Calculated properties

Calculations on the reaction [C5H7O2]* + Ru(tmm)(CO)3 → [C5H7O2]Ru(tmm)(CO)2* + CO (Ru(tmm)(CO)3 = tricarbonyl(trimethylenemethane)ruthenium) at a full inhibitor layer of acetylacetone (enol) (bound by Hacac → C5H7O2* + ½ H2; 2.5 per nm²), less one molecule per cell, on clean Ru(0001) (surface cell area 1.57 nm²) with rev-vdW-DF2//r2SCAN+rVV10 (remark: not checked against measurements; a higher saddle may lie on the way; the top may be a constrained point on the way into the layer) yield a transition-state energy (relative to the separated reactants) of -0.01 eV.
With r2SCAN+rVV10, we obtain for the reaction O-H* + HfCl4 → O-HfCl3* + HCl at a full inhibitor layer of aniline (bound by aniline + NH2* → C6H6N* + NH3; 3.8 per nm²) on aminated m-HfO2(001) with 3.8 bridging NH2/nm² and 3.8 bridging OH/nm² (surface cell area 1.06 nm²) (remark: not checked against measurements; from a constrained structure, not a true saddle; the slab has a lower form; the true top may be higher) a transition-state energy (relative to the separated reactants) of 1.42 eV, an activation barrier (from the adsorbed state) of 2.29 eV and a shift of the transition-state energy by the inhibitor (inhibited less uninhibited surface, each at its best site) of 2.65 eV.
Calculations on the reaction MoCl5 → MoCl4* + Cl* at a full inhibitor layer of acetylacetone (enol) (bound by Hacac + OH* → C5H7O2* + H2O; 2.5 per nm²), less one molecule per cell, on Ru(0001) surface covered by disordered RuO2 with 3.8 OH/nm² (Ru native-oxide model) (surface cell area 1.57 nm²) with optB88-vdW//r2SCAN+rVV10 (remark: not checked against measurements; its electronic state is in doubt; one patch of a glass that a learned potential made) yield a transition-state energy (relative to the separated reactants) of -1.56 eV, an activation barrier (from the adsorbed state) of 0.75 eV and a shift of the transition-state energy by the inhibitor (inhibited less uninhibited surface, each at its best site) of 0.43 eV.
Calculations on the reaction O-H* + Mn(EtCp)2 → O-Mn(EtCp)* + EtCpH (Mn(EtCp)2 = bis(ethylcyclopentadienyl)manganese) on amorphous SiO2 with 4.1 OH per nm² (1.45 nm² cell) with ωB97M-V//r2SCAN+rVV10 (remark: r2SCAN+rVV10 missed its lab check on barriers; one patch of a glass that a learned potential made; the gas's spin state is unsure; the slab has a lower form) yield a transition-state energy (relative to the separated reactants) of -0.75 eV.